Computed values

| Crystal | Symmetry | Method | Result |
|---|---|---|---|
| GaRuSr2N | P4/mmm, tetragonal | DFT-r2SCAN | ħω_p (intraband, unscreened) 4.56 eV; energy of the lowest plasmon mode 8.38 eV; plasmonic FOM (−Re ε/Im ε) at 633 nm 0.80; solar absorptance at zero transmittance 33 %; visible light transmission (VLT) through a 10 nm film 37 %; width of the hyperbolic region 0.00 eV |
| Ti4HfSe8 | R-3m, rhombohedral | DFT-r2SCAN | density of states at the Fermi level 0.43 per eV per atom |
| Ag2Au3Ga2 | C2/m | DFT-r2SCAN | d_NN(Au–Ga) 2.55 Å; d_NN(Ag–Ga) 2.82 Å |
| Ir2EuBa3O9 | C2/c, monoclinic | DFT-r2SCAN | computed E_g (with SOC) 0.00 eV |